| Compound | System | Functional | Remark | Result |
|---|---|---|---|---|
| Bi in place of Si at the interface of TiSi(111) on Si(001) | 1.12×10¹⁴ per cm² | HSE06 | a lone dopant may differ; an idealized interface; the same calculation in r2SCAN failed its lab check | energy on the substitutional site in the interior of Si relative to the main interface site 1.30 eV; E_rel (substitutional, Si atomic layer 3, main interface site = 0) 0.40 eV; relative energy when substituting for Si in the first Si atomic layer (main interface site = 0) 0.00 eV; energy difference ΔE (Si site in the bulk-like region of TiSi minus main interfacial site) 2.75 eV |
| Sn_(Ge,Si) at the C49-TiSi2(010)/Si0.5Ge0.5(001) interface | 1.62×10¹⁴ per cm² | r2SCAN | an idealized interface; this method failed its lab check | energy difference between the substitutional Si site in the first atomic layer of C49-TiSi2 and the main interface site (former minus latter) 0.09 eV; energy cost of moving the impurity from the main interface site to a substitutional Si site in the bulk of C49-TiSi2 1.40 eV |
| Sn_Si at the B-type NiSi2/Si(111) interface | 1.95×10¹⁴ per cm² | r2SCAN | an idealized interface; this method failed its lab check | energy on the substitutional site in the interior of Si relative to the main interface site 0.26 eV; relative energy ΔE (Si site, Si atomic layer 6, main interface site = 0) 0.26 eV; E_rel (substitutional, Si atomic layer 3, main interface site = 0) 0.24 eV; E_rel (substitutional, Si atomic layer 2, main interface site = 0) 0.23 eV; relative energy when substituting for Si in the first Si atomic layer (main interface site = 0) 0.22 eV; site energy w.r.t. the main interface site (substituting for Si, 1st NiSi2 atomic layer) 0.00 eV |
| B_(Ge,Si) at the C49-TiSi2(010)/Si0.5Ge0.5(001) interface | 1.62×10¹⁴ per cm² | r2SCAN | another sort of site lies lower; an idealized interface; this method failed its lab check | site energy w.r.t. the main interface site (substituting for Ge, 1st Si0.5Ge0.5 atomic layer) 0.16 eV; E_rel of the interface interstitial vs. the main interface site -0.98 eV; energy cost of moving the impurity from the main interface site to a substitutional Si site in the bulk of C49-TiSi2 -0.40 eV |
| Cl as an interstitial at the interface of NiGe(101) on Ge(111) | 1.79×10¹⁴ per cm² | HSE06 | another sort of site lies lower; a lone dopant may differ; an idealized interface; the same calculation in r2SCAN failed its lab check | ΔE (main interface site → interstitial site in Ge interior) 2.53 eV; site energy w.r.t. the main interface site (substituting for Ge, 1st NiGe atomic layer) -0.50 eV; E_rel of the interface interstitial vs. the main interface site 0.00 eV; E_rel of an interstitial in the NiGe interior vs. the main interface site 3.80 eV |
| NiGe(001)/Ge(001) interface with Si substituted for Ge | 1.03×10¹⁴ per cm² | HSE06 | the contact is strongly strained; an idealized interface; the same calculation in r2SCAN failed its lab check | energy on the substitutional site in the interior of Ge relative to the main interface site 0.38 eV; E_rel (substitutional, Ge atomic layer 3, main interface site = 0) 0.33 eV; substitutional impurity energy on the germanium site in the sixth atomic plane of NiGe, referenced to the principal interface site 0.00 eV; energy difference ΔE (Ge site in the bulk-like region of NiGe minus main interfacial site) 0.05 eV |
| Ge in place of Al, Ga or In at the interface of In0.5Al0.5P on In0.5Ga0.5P(001) | 1.55×10¹⁴ per cm² | r2SCAN | - | site energy w.r.t. the main interface site (substituting for In, 1st In0.5Al0.5P atomic layer) 0.02 eV; energy difference ΔE (Al site in the bulk-like region of In0.5Al0.5P minus main interfacial site) 0.12 eV; energy difference ΔE (In site in the bulk-like region of In0.5Al0.5P minus main interfacial site) 0.01 eV |
| Te_Si at the SiO2/Si(001) interface, interface model with a dimer | 1.69×10¹⁴ per cm² | r2SCAN | another sort of site lies lower; energies inside the oxide are probably several eV too high; a lone dopant may differ; an idealized interface; this method failed its lab check | ΔE_site (O-substitutional, at interface, main interface site = 0) -1.19 eV; energy difference ΔE (Si site in the bulk-like region of SiO2 minus main interfacial site) 5.62 eV; energy difference ΔE (O site in the bulk-like region of SiO2 minus main interfacial site) -0.59 eV |
| arsenic occupying the nitrogen site at the boundary between the In0.25Ga0.75N layer and the underlying GaN(0001) | 2.85×10¹⁴ per cm² | r2SCAN | - | energy difference ΔE (N site in the bulk-like region of GaN minus main interfacial site) 0.46 eV; substitutional impurity energy on the nitrogen site in the sixth atomic plane of GaN, referenced to the principal interface site 0.46 eV; site energy w.r.t. the main interface site (substituting for N, 4th GaN atomic layer) 0.44 eV; solute energy relative to the main interface site (substituted for N, second atomic layer on the GaN side) 0.35 eV; site energy w.r.t. the main interface site (substituting for N, 1st In0.25Ga0.75N atomic layer) 0.00 eV; energy difference ΔE (N site in the bulk-like region of In0.25Ga0.75N minus main interfacial site) 0.15 eV |
| C in place of Ge or Si at the interface of Si0.75Ge0.25 on Si(110) | 1.19×10¹⁴ per cm² | r2SCAN | the alloy is an ordered stand-in | energy difference ΔE (Ge site in the bulk-like region of Si0.75Ge0.25 minus main interfacial site) 0.05 eV; energy difference ΔE (Si site in the bulk-like region of Si0.75Ge0.25 minus main interfacial site) 0.13 eV |
| H as an interstitial at the interface of TiSi(101) on Si(001) | 1.69×10¹⁴ per cm² | r2SCAN | an idealized interface; this method failed its lab check | ΔE (main interface site → interstitial site in Si interior) 1.48 eV; E_rel of the interface interstitial vs. the main interface site 0.00 eV; E_rel of an interstitial in the TiSi interior vs. the main interface site -0.01 eV |
| N in place of Si at the interface of TiSi(101) on Si(001) | 1.69×10¹⁴ per cm² | r2SCAN | another sort of site lies lower; a lone dopant may differ; an idealized interface; this method failed its lab check | energy on the substitutional site in the interior of Si relative to the main interface site 1.64 eV; ΔE (main interface site → interstitial site in Si interior) 1.49 eV; energy at the substitutional site in the seventh Si atomic layer relative to the main interface site 1.58 eV; E_rel (substitutional, Si atomic layer 3, main interface site = 0) 0.75 eV; relative energy when substituting for Si in the first Si atomic layer (main interface site = 0) 0.38 eV; E_rel of the interface interstitial vs. the main interface site -0.13 eV |